DFT results

| crystal | symmetry | system | method | remark | result |
|---|---|---|---|---|---|
| PbSnS2 | Pmc21 | - | HSE06 hybrid DFT | doubtful: it includes the strain energy of another functional's geometry | energy of formation -0.49 eV per atom |
| NiPtCoMn | Pmmm, no. 47 | +1.5% biaxial strain in the (001) plane, other dimensions held | r2SCAN meta-GGA | - | mean distance to the nearest neighbour 2.636 Å; shortest distance from Co to its first shell of neighbours 2.636 Å; longest distance from Co to its first shell of neighbours 2.694 Å |
| Tl₂BaS₂Se₂ | Cccm, no. 66 | - | MACE-MPA-0 (machine-learned potential) | - | lowest optical phonon at the zone centre (negative if imaginary) 25.00 cm⁻¹ |
| iron monosilicide | P6/mmm, no. 191 | on the lattice of FeGe | HISS | doubtful | lowest optical phonon at the zone centre (negative if imaginary) 144.0 cm⁻¹ |
| silicon(II) sulfide | Cmc2₁, no. 36 | - | rVV10 | - | volume 22.4 Å³ per atom |
| CdSnTe₂ | P3m1, no. 156 | - | HSE06 hybrid DFT | - | calculated band gap 0.68 eV |
| TiBaN₂ | P4/nmm, no. 129 | on the lattice of BaHfN2 | DFT-LDA | - | calculated band gap 0.57 eV |
| Zn₂MgPbSe₂Te₂ | Cm, no. 8 | on the lattice of PbZn2CdSe2Te2 | B1WC | - | calculated band gap 1.81 eV |